We ran RPBE at r²SCAN's lattice on a complex of interstitial hydrogen and a missing oxygen atom in zircon (ZrSiO4) (Cs-symmetric defect, net charge +1) (remark: the H fills the vacancy) and found that its bond length r(H–Si) in the defect centre is 1.524 Å.
When the band of the antisymmetric Zn-O stretch of O bonded to Al and two Zn (mixed with the skeletal bend at Al bonded to two Cl and two O; one mode per cell) at the reacting site before the step O-AlCl2* + H2O → O-AlCl(OH)* + HCl (earlier: AlCl3 monomer binds at O-H and loses Cl as HCl) on amorphous InGaZnO4 surface carrying 6.9 × 10¹⁴ OH/cm² (cell area 1.2 nm²) is calculated with DFT (PBEsol) (remark: not checked against measurements; one small patch, and a learned potential made the glass; rough, from few k-points), the absolute IR intensity A per cell (E ∥ surface, both directions summed) is 190 km/mol.
We ran rev-vdW-DF2 on an ordered monolayer of the alcohol C4H10O (R-OH → RO* + ½ H2, R = butyl) on bare Au(111) surface (3.92 molecules per square nanometre, with 2 in the computational cell) (remark: this kind of calculation missed its lab check; such changes were mostly too negative; without the herringbone reconstruction) and found that its ΔΦ is -1.02 eV.
When SiH3SiH2SiH2 adsorbed on a silicon-terminated C54 TiSi2(111) surface already carrying 4.4 CH3CH(CH3)O per square nanometer (surface cell area 1.36 nm²) is calculated with r²SCAN+rVV10//rev-vdW-DF2 (remark: the same calculation in rev-vdW-DF2 missed its lab check on clean surfaces; the surface itself rearranges; the layer rearranges into a higher form than its reference, and a lower one may exist; the layer has a lower arrangement that the search missed; the search may have missed a lower arrangement of the layer), the ΔEf [SiH4(g)/H2(g) reference] is 0.67 eV and the weakening of adsorption relative to the clean surface (positive if weaker) is 1.47 eV.